pyrite-type SiAs2 in Pa-3 was studied in r2SCAN meta-GGA, where its width of the energy window where the principal components of Re ε differ in sign equals 0.00 eV, its C*ab equals 4, its lightness L* equals 76, its color coordinate a* equals 1, its CIE b* equals -4 and its plasma energy (minimum over polarisation directions) equals 3.07 eV.
Within r2SCAN meta-GGA, Li₂MgGe₃ in I4₁/amd is found to have a width of the energy window where the principal components of Re ε differ in sign of 0.00 eV, a C*ab of 2, a lightness L* of 83, a color coordinate a* of 0.00, a CIE b* of -2 and a plasma energy (minimum over polarisation directions) of 5.29 eV.
Within r2SCAN meta-GGA, Li₅Pt₃Sb₃ in R3m is found to have a width of the energy window where the principal components of Re ε differ in sign of 0.00 eV, a C*ab of 27, a lightness L* of 83, a color coordinate a* of -9, a CIE b* of 25 and a plasma energy (minimum over polarisation directions) of 2.59 eV.
Within r2SCAN+rVV10, TlGeH in P-3m1 is found to have a width of the energy window where the principal components of Re ε differ in sign of 0.48 eV, a C*ab of 5, a lightness L* of 64, a color coordinate a* of 4, a CIE b* of 3 and a plasma energy (minimum over polarisation directions) of 1.62 eV.
Within r2SCAN meta-GGA, ThGe in Fm-3m is found to have a width of the energy window where the principal components of Re ε differ in sign of 0.00 eV, a C*ab of 4, a lightness L* of 70, a color coordinate a* of 1, a CIE b* of -3 and a plasma energy (minimum over polarisation directions) of 1.70 eV.
LuIrSi in Pnma was studied in r2SCAN+rVV10, where its width of the energy window where the principal components of Re ε differ in sign equals 0.00 eV, its C*ab equals 2, its lightness L* equals 71, its color coordinate a* equals 0.00, its CIE b* equals -2 and its plasma energy (minimum over polarisation directions) equals 1.97 eV.
Within r2SCAN meta-GGA, Hf₂Te₃I in P3m1 is found to have a width of the energy window where the principal components of Re ε differ in sign of 0.28 eV, a C*ab of 13, a lightness L* of 64, a color coordinate a* of 6, a CIE b* of 12 and a plasma energy (minimum over polarisation directions) of 0.46 eV.
Li₂HgIn₂ in I4/mmm was studied in r2SCAN+rVV10, where its width of the energy window where the principal components of Re ε differ in sign equals 0.00 eV, its C*ab equals 5, its lightness L* equals 90, its color coordinate a* equals 4, its CIE b* equals -3 and its plasma energy (minimum over polarisation directions) equals 5.13 eV.
Within r2SCAN+rVV10, Th2SbTe in Fm-3m is found to have a width of the energy window where the principal components of Re ε differ in sign of 0.00 eV, a C*ab of 7, a lightness L* of 70, a color coordinate a* of 3, a CIE b* of -6 and a plasma energy (minimum over polarisation directions) of 4.20 eV.
Within r2SCAN meta-GGA, Hf₄CN₃ in R-3m is found to have a width of the energy window where the principal components of Re ε differ in sign of 0.00 eV, a C*ab of 45, a lightness L* of 92, a color coordinate a* of -7, a CIE b* of 44 and a plasma energy (minimum over polarisation directions) of 6.24 eV.
Hf₂B₃Cl in P-3m1 was studied in r2SCAN+rVV10, where its width of the energy window where the principal components of Re ε differ in sign equals 0.45 eV, its C*ab equals 3, its lightness L* equals 74, its color coordinate a* equals 3, its CIE b* equals 1 and its plasma energy (minimum over polarisation directions) equals 0.45 eV.
Within r2SCAN+rVV10, CsPbSn₄ in P6/mmm is found to have a width of the energy window where the principal components of Re ε differ in sign of 2.06 eV, a C*ab of 1, a lightness L* of 84, a color coordinate a* of 1, a CIE b* of 1 and a plasma energy (minimum over polarisation directions) of 2.03 eV.
Within r2SCAN+rVV10, Bi₃TeS₂ in P-3m1 is found to have a width of the energy window where the principal components of Re ε differ in sign of 0.00 eV, a C*ab of 9, a lightness L* of 76, a color coordinate a* of 1, a CIE b* of -9 and a flat-surface solar absorptance of 52 %.
CaIn₇Sn in Fmm2 was studied in r2SCAN meta-GGA, where its width of the energy window where the principal components of Re ε differ in sign equals 0.00 eV, its C*ab equals 1, its lightness L* equals 93, its color coordinate a* equals 1, its CIE b* equals 1 and its plasma energy (minimum over polarisation directions) equals 5.40 eV.
Na₆Li₂Hg in P4/nmm was studied in r2SCAN meta-GGA, where its width of the energy window where the principal components of Re ε differ in sign equals 0.00 eV, its C*ab equals 1, its lightness L* equals 96, its color coordinate a* equals 0.00, its CIE b* equals 1 and its plasma energy (minimum over polarisation directions) equals 5.14 eV.
LiMgIn₂ in I4/mmm was studied in r2SCAN meta-GGA, where its width of the energy window where the principal components of Re ε differ in sign equals 0.00 eV, its C*ab equals 3, its lightness L* equals 87, its color coordinate a* equals 3, its CIE b* equals 1 and its plasma energy (minimum over polarisation directions) equals 7.78 eV.